[HSE06-D3(BJ)//r²SCAN+rVV10 with a CCSD(T) cluster correction] SiO2 (amorphous, OH surface density 4.1/nm²), etch step (*O)SiF3 + FNO(g) → *ONO + SiF4(g) (FNO breaking the last Si-O back bond; once the site has reacted with 2 HF), initial d(Si-F) = 1.56, 1.57, 1.57 Å and d(Si-O) = 1.60 Å at the reacting Si, 1.60 Å bond broken, cell area 1.45 nm² (remark: not checked against measurements; one patch of a glass that a learned potential made; one site of one small amorphous model; the surface is metastable, as it has a lower form): reactant adsorption energy (negative if bound) = -0.36 eV, ΣE(isolated products) − ΣE(isolated reactants) = -0.01 eV, adsorbed product complex energy with respect to the isolated reactants = -0.13 eV, desorption energy of the gas-phase product = 0.13 eV
[r²SCAN+rVV10] Si(100)-(2×1) surface with every surface dimer terminated by one Cl per atom, etch step (*Ge)(*Si)(*SiCl)SiCl + HCl(g) → (*Ge)(*Si)SiCl2 + *SiHCl (HCl breaking the Si-Si dimer bond; Ge in place of one of the site's Si neighbours), in-plane supercell area: 1.18 nm2 (remark: not checked against measurements): adsorption energy before reaction (negative if bound) = -0.15 eV, energy change from the separated reactants to the product = -0.12 eV